formula & symmetry & system & functional & result \\
\hline
intermetallic PdZn$_2$ & C2/m & same cell size and shape as PdAu$_2$ & r2SCAN meta-GGA & mean nearest-neighbor separation 2.707 Å; average of the 12 shortest interatomic distances from the Zn site 2.874 Å \\
intermetallic TiWPt$_2$Al$_4$ & Pmm2 & -3% biaxial (001) strain at constant perpendicular cell length & r2SCAN meta-GGA & mean nearest-neighbor separation 2.624 Å; distance from platinum to the closest atom in its first coordination shell 2.585 Å; longest Pt–X distance (X = first-shell neighbor) 2.833 Å \\
B$_7$N$_3$P$_3$As & Imm2 & ε = +2.4% along [001], all other strain components zero & r2SCAN meta-GGA & mean nearest-neighbor separation 1.806 Å; distance from boron to the closest atom in its first coordination shell 1.710 Å; longest B–X distance (X = first-shell neighbor) 1.980 Å \\
RbTlCu$_2$H$_4$ (rubidium thallium copper hydride) & F-43m & same cell size and shape as RbKCu$_2$H$_4$ & HSE06 hybrid DFT & mean nearest-neighbor separation 2.063 Å; average of the 20 shortest interatomic distances from the Tl site 3.272 Å \\
Rb$_2$CaSe$_2$O$_8$ & R-3m & -2.25% biaxial (0001) strain at constant perpendicular cell length & HSE06 hybrid DFT & mean nearest-neighbor separation 1.861 Å; distance from calcium to the closest atom in its first coordination shell 2.500 Å; longest Ca–X distance (X = first-shell neighbor) 2.500 Å \\
Sc2S2Se & Immm & +1.5% shear strain between [001] and [100] & HSE06 hybrid DFT & mean nearest-neighbor separation 2.577 Å; distance from selenium to the closest atom in its first coordination shell 2.680 Å; longest Se–X distance (X = first-shell neighbor) 2.716 Å \\
Ga$_2$Sc$_3$N$_5$ (gallium scandium nitride) & I4/mmm & same cell size and shape as Ga$_2$Al$_3$N$_5$ & HSE06 hybrid DFT & mean nearest-neighbor separation 2.036 Å; average of the 6 shortest interatomic distances from the Sc site 2.060 Å \\
Hg6S2SeTe3 & P3m1 & on the lattice of Cd6S2SeTe3 & r2SCAN meta-GGA & mean nearest-neighbor separation 2.652 Å; average of the 4 shortest interatomic distances from the Hg site 2.718 Å \\
EuNiGe$_3$ (europium nickel germanide) & I4mm & same cell size and shape as EuPtGe$_3$ & DFT (PBEsol) & mean nearest-neighbor separation 2.557 Å; average of the 5 shortest interatomic distances from the Ni site 2.404 Å \\
Ta$_3$NbN$_4$ (tantalum niobium nitride) & Imm2 & +1% biaxial (010) strain at constant perpendicular cell length & r2SCAN meta-GGA & mean nearest-neighbor separation 2.237 Å; distance from niobium to the closest atom in its first coordination shell 2.250 Å; longest Nb–X distance (X = first-shell neighbor) 2.257 Å \\
Li$_2$CaGeSe$_4$ & I-42m & same cell size and shape as Li$_2$PbGeSe$_4$ & DFT (PBEsol) & mean nearest-neighbor separation 2.521 Å; average of the 8 shortest interatomic distances from the Ca site 3.222 Å \\
Bi3AsS2Te4 & R3m & on the lattice of Bi3SbS2Te4 & r²SCAN+D3(BJ) & mean nearest-neighbor separation 2.948 Å; average of the 3 shortest interatomic distances from the As site 2.662 Å \\